monoclinic PtSnSe$_{3}$ (C2/m) | vdW-DF (remark: doubtful: it includes the strain energy of another functional's geometry) | formation energy -0.20 eV per atom
Co3PdNi4 (C2/m), +1% biaxial strain in the (100) plane | SevenNet-0 (machine-learned potential) | volume 11.5 Å³ per atom